Hg2I2ClF (Cm) by at 0 K, r2SCAN+rVV10 => largest linear electro-optic coefficient at constant strain 7.46 pm/V, maximum clamped electro-optic figure of merit n³r 58.7 pm/V, constant-strain n³r normalised by the permittivity along the field for the most favourable direction 6.13 pm/V
LiAgNb2O6 (R3) by at 0 K, r2SCAN+rVV10 => largest linear electro-optic coefficient at constant strain 29.19 pm/V, clamped Pockels figure of merit n³r maximised over direction 361.2 pm/V, maximum clamped n³r/ε (ε along the applied field) 12.00 pm/V
WVNaO6 (P1) by at 0 K, LDA => largest linear electro-optic coefficient at constant strain 112.38 pm/V, maximum clamped electro-optic figure of merit n³r 2081.5 pm/V, maximum clamped n³r/ε (ε along the applied field) 30.90 pm/V
RbAuI4O12 (P1) by at 0 K, r2SCAN => largest linear electro-optic coefficient at constant strain 12.70 pm/V, maximum clamped electro-optic figure of merit n³r 103.2 pm/V, constant-strain n³r normalised by the permittivity along the field for the most favourable direction 12.64 pm/V
CsIrPbH6 (R3m) by at 0 K, r2SCAN => largest linear electro-optic coefficient at constant strain 24.15 pm/V, clamped Pockels figure of merit n³r maximised over direction 247.5 pm/V, maximum clamped n³r/ε (ε along the applied field) 15.37 pm/V
stibiocolumbite (NbSbO4) by at 0 K, r2SCAN => largest linear electro-optic coefficient at constant strain 14.88 pm/V, clamped Pockels figure of merit n³r maximised over direction 200.5 pm/V, maximum clamped n³r/ε (ε along the applied field) 2.54 pm/V
orthorhombic germanium(II) sulfide by at 0 K, the Pockels tensor => largest linear electro-optic coefficient at constant strain 0.00 pm/V, maximum clamped n³r/ε (ε along the applied field) 0.00 pm/V, clamped Pockels figure of merit n³r maximised over direction 0.0 pm/V
K2S3 (dipotassium trisulfide) (Cmc2_1) by at 0 K, r2SCAN => largest linear electro-optic coefficient at constant strain 13.61 pm/V, clamped Pockels figure of merit n³r maximised over direction 107.1 pm/V, maximum clamped n³r/ε (ε along the applied field) 14.71 pm/V
Fe2P-type barium dichloride by at 0 K, r2SCAN+rVV10 => largest linear electro-optic coefficient at constant strain 0.22 pm/V, maximum clamped electro-optic figure of merit n³r 1.2 pm/V, constant-strain n³r normalised by the permittivity along the field for the most favourable direction 0.14 pm/V
GaAgSiTe4 (I-4) by at 0 K, r2SCAN+rVV10 => largest linear electro-optic coefficient at constant strain 7.08 pm/V, maximum clamped electro-optic figure of merit n³r 213.7 pm/V, constant-strain n³r normalised by the permittivity along the field for the most favourable direction 18.57 pm/V
NaOCN (sodium cyanate) (R3m) by at 0 K, r2SCAN => largest linear electro-optic coefficient at constant strain 0.71 pm/V, maximum clamped electro-optic figure of merit n³r 3.0 pm/V, constant-strain n³r normalised by the permittivity along the field for the most favourable direction 0.58 pm/V
BiLaO2S (P3m1) by at 0 K, r2SCAN => largest linear electro-optic coefficient at constant strain 10.07 pm/V, clamped Pockels figure of merit n³r maximised over direction 170.5 pm/V, maximum clamped n³r/ε (ε along the applied field) 4.81 pm/V
RuScNaH6 (F-43m) by at 0 K, r2SCAN => largest linear electro-optic coefficient at constant strain 15.33 pm/V, maximum clamped electro-optic figure of merit n³r 218.4 pm/V, constant-strain n³r normalised by the permittivity along the field for the most favourable direction 12.15 pm/V
Sr3Se2O6Cl2 (C2) by at 0 K, r2SCAN => largest linear electro-optic coefficient at constant strain 1.55 pm/V, maximum clamped n³r/ε (ε along the applied field) 0.90 pm/V, clamped Pockels figure of merit n³r maximised over direction 8.5 pm/V
Rb3MoO3F3 (R3) by at 0 K, r2SCAN => largest linear electro-optic coefficient at constant strain 3.54 pm/V, maximum clamped electro-optic figure of merit n³r 12.4 pm/V, constant-strain n³r normalised by the permittivity along the field for the most favourable direction 1.84 pm/V
chalcopyrite cadmium silicon diarsenide by at 0 K, r2SCAN => largest linear electro-optic coefficient at constant strain 4.28 pm/V, constant-strain n³r normalised by the permittivity along the field for the most favourable direction 11.95 pm/V, maximum clamped electro-optic figure of merit n³r 165.3 pm/V